Computed values

At the PBEsol+D3(BJ) level, ordered HgSnS1.5Te0.5 (P4mm, no. 99) shows a calculated band gap of 0.00 eV.

According to hybrid DFT (HSE06), tetra-auricupride (AuCu) (biaxially strained by -4.5% in the (100) plane, cell otherwise fixed) has a calculated band gap of 0.00 eV.

According to r2SCAN+SOC, ordered Sr0.5Ca0.5FeO2 (I4/mmm, no. 139) has a calculated band gap of 0.00 eV.

At the PBEsol+SOC level, MgCo2 (Fd-3m, no. 227) (up-up-down-down magnetic structure) shows a calculated band gap of 0.00 eV.

According to hybrid DFT (HSE06), CaZrSO6 (P312, no. 149) has a calculated band gap of 4.13 eV.

According to hybrid DFT (HSE06), MgZrCoIn (P4/nmm, no. 129) has a calculated band gap of 0.00 eV.

At the HSEsol+SOC level, Ca2PdAu3Cd2 (P3m1, no. 156) shows a calculated band gap of 0.00 eV.

According to rVV10, HfZr2TiTe8 (P2/m) (at 2 GPa) has a calculated band gap of 0.00 eV.